We ran PBEsol+DMFT at 600 K, paramagnetic on La₂V₂O₃Se₂ (I4/mmm) (double counting: following, kelvin: 600) and found that its Eg (DMFT, paramagnetic) is 1.2 eV, its largest dynamically screened local magnetic moment along a single axis in the paramagnetic phase (DMFT) is 2.8 μ_B and its maximum instantaneous local moment along a single axis (DMFT) is 2.95 μ_B.

When Ba2CrO4 (Pnma) (double counting: following, kelvin: 600) is calculated with PBEsol+DMFT at 600 K, paramagnetic, the Eg (DMFT, paramagnetic) is 1.4 eV, the largest dynamically screened local magnetic moment along a single axis in the paramagnetic phase (DMFT) is 1.9 μ_B and the maximum instantaneous local moment along a single axis (DMFT) is 2.24 μ_B.

When CsFeTaTe₄ (I-4) (double counting: following, kelvin: 600) is calculated with PBEsol+DMFT at 600 K, paramagnetic, the Eg (DMFT, paramagnetic) is 0.9 eV, the largest dynamically screened local magnetic moment along a single axis in the paramagnetic phase (DMFT) is 3.8 μ_B and the maximum instantaneous local moment along a single axis (DMFT) is 3.86 μ_B.

When Mn(HCO₃)₂ (manganese bicarbonate) (C2/c) (double counting: following, kelvin: 600) is calculated with PBEsol+DMFT at 600 K, paramagnetic, the Eg (DMFT, paramagnetic) is 5.3 eV, the largest dynamically screened local magnetic moment along a single axis in the paramagnetic phase (DMFT) is 4.9 μ_B and the maximum instantaneous local moment along a single axis (DMFT) is 4.90 μ_B.

When Sr₂MnSbO₆ (I4/m) (double counting: following, kelvin: 600) is calculated with PBEsol+DMFT at 600 K, paramagnetic, the Eg (DMFT, paramagnetic) is 1.5 eV, the largest dynamically screened local magnetic moment along a single axis in the paramagnetic phase (DMFT) is 3.9 μ_B and the maximum instantaneous local moment along a single axis (DMFT) is 3.97 μ_B.

We ran PBEsol+DMFT at 600 K, paramagnetic on YNiO3 (P21/c) (double counting: following, kelvin: 600) and found that its Eg (DMFT, paramagnetic) is 0.9 eV, its largest dynamically screened local magnetic moment along a single axis in the paramagnetic phase (DMFT) is 1.6 μ_B and its maximum instantaneous local moment along a single axis (DMFT) is 1.76 μ_B.

We ran PBEsol+DMFT at 600 K, paramagnetic on InVCl₃ (P6₃/mmc) (double counting: following, kelvin: 600) and found that its Eg (DMFT, paramagnetic) is 2.2 eV, its largest dynamically screened local magnetic moment along a single axis in the paramagnetic phase (DMFT) is 2.9 μ_B and its maximum instantaneous local moment along a single axis (DMFT) is 3.01 μ_B.

When Ca₂FeO₄ (P2₁/c) (double counting: following, kelvin: 600) is calculated with PBEsol+DMFT at 600 K, paramagnetic, the Eg (DMFT, paramagnetic) is 0.0 eV, the largest dynamically screened local magnetic moment along a single axis in the paramagnetic phase (DMFT) is 3.7 μ_B and the maximum instantaneous local moment along a single axis (DMFT) is 3.88 μ_B.

When Sr₂Mn₃Bi₂O₂ (I4/mmm) (double counting: following, kelvin: 600) is calculated with PBEsol+DMFT at 600 K, paramagnetic, the Eg (DMFT, paramagnetic) is 0.8 eV, the largest dynamically screened local magnetic moment along a single axis in the paramagnetic phase (DMFT) is 4.8 μ_B and the maximum instantaneous local moment along a single axis (DMFT) is 4.79 μ_B.

We ran PBEsol+DMFT at 600 K, paramagnetic on Li₂CoO₃ (C2/m) (double counting: following, kelvin: 600) and found that its Eg (DMFT, paramagnetic) is 0.3 eV, its largest dynamically screened local magnetic moment along a single axis in the paramagnetic phase (DMFT) is 1.0 μ_B and its maximum instantaneous local moment along a single axis (DMFT) is 1.55 μ_B.

We ran PBEsol+DMFT at 600 K, paramagnetic on Cu2FeI4 (I-42m) (double counting: following, kelvin: 600) and found that its Eg (DMFT, paramagnetic) is 1.8 eV, its largest dynamically screened local magnetic moment along a single axis in the paramagnetic phase (DMFT) is 3.9 μ_B and its maximum instantaneous local moment along a single axis (DMFT) is 3.90 μ_B.

When La₂MnGaO₆ (P2₁/c) (double counting: following, kelvin: 600) is calculated with PBEsol+DMFT at 600 K, paramagnetic, the Eg (DMFT, paramagnetic) is 1.1 eV, the largest dynamically screened local magnetic moment along a single axis in the paramagnetic phase (DMFT) is 3.9 μ_B and the maximum instantaneous local moment along a single axis (DMFT) is 3.97 μ_B.

When Mn₂SiO₄ (manganese orthosilicate) (I-42d) (double counting: following, kelvin: 600) is calculated with PBEsol+DMFT at 600 K, paramagnetic, the Eg (DMFT, paramagnetic) is 4.1 eV, the largest dynamically screened local magnetic moment along a single axis in the paramagnetic phase (DMFT) is 4.8 μ_B and the maximum instantaneous local moment along a single axis (DMFT) is 4.86 μ_B.

When Mg₂CoO₃ (Immm) (double counting: following, kelvin: 600) is calculated with PBEsol+DMFT at 600 K, paramagnetic, the Eg (DMFT, paramagnetic) is 4.8 eV, the largest dynamically screened local magnetic moment along a single axis in the paramagnetic phase (DMFT) is 2.9 μ_B and the maximum instantaneous local moment along a single axis (DMFT) is 2.90 μ_B.

When Ba2La2Mn4O11 (Pmmm) (double counting: following, kelvin: 600) is calculated with PBEsol+DMFT at 600 K, paramagnetic, the Eg (DMFT, paramagnetic) is 0.5 eV, the largest dynamically screened local magnetic moment along a single axis in the paramagnetic phase (DMFT) is 3.8 μ_B and the maximum instantaneous local moment along a single axis (DMFT) is 3.95 μ_B.

We ran PBEsol+DMFT at 600 K, paramagnetic on AlCrSbO₆ (P4₂nm) (double counting: following, kelvin: 600) and found that its Eg (DMFT, paramagnetic) is 0.4 eV, its largest dynamically screened local magnetic moment along a single axis in the paramagnetic phase (DMFT) is 2.0 μ_B and its maximum instantaneous local moment along a single axis (DMFT) is 2.33 μ_B.